DFT results

crystal & symmetry & system & method & mean κ_lat at T = 300 K obtained by solving the phonon Boltzmann equation with r2SCAN force constants [W/m·K] & r2SCAN BTE phonon thermal conductivity κ_ph in the direction of poorest heat conduction at 300 K [W/m·K] & r2SCAN Boltzmann-transport lattice thermal conductivity anisotropy (highest/lowest direction) at 300 K & average relative linewidth ⟨Γ/ω⟩ at 300 K from the r2SCAN phonon Boltzmann equation [%] & wave-like tunneling fraction of the lattice thermal conductivity at 300 K from the Boltzmann transport equation with r2SCAN [%] \\
\hline
NaGaO2 & Pna21 & temperature: 300 & Boltzmann equation in r2SCAN & 9.26 & 7.84 & 1.33 & 1.80 & 4.49 \\